Simulation summary

BN [F-43m], Co on B's site, charge -1, spin 3/2, about Td symmetry, nucleus: B with 4 N at 1.50 to 1.58 Å, 2.59 Å from the atom with the most spin, mean of 12 alike by PBEsol on HSE06 geometries → a_iso(¹¹B) 0.42 MHz, axial part b of the boron-11 hyperfine tensor (where A∥ = a + 2b) 1.12 MHz, nuclear quadrupole coupling constant of ¹¹B -0.56 MHz, Voronoi atomic spin population ρ 0.012 electrons